Calculated properties

According to r2SCAN ΔSCF on r2SCAN+rVV10 geometries, a surface Mo atom (bonded to 10 Mo, and to Hf of the adsorbate; 0.1 Å below the adsorbate-free surface's top heavy atom) beside intact adsorbed Hf(OiPr)4 on bare Mo(110) (coverage 0.65 per nm²) (remark: its lab check passed, but had no case like this) has a Mo 3d5/2 core-level binding energy relative to EF (calibrated against one experimental peak) of 227.41 eV, a Mo 3d5/2 binding energy shift relative to the substrate peak of -0.49 eV, a Mo 3d5/2 BE shift from the substrate line (initial-state part only) of -0.45 eV and a final-state component of the Mo 3d5/2 CLS (referenced to the substrate line) of -0.04 eV.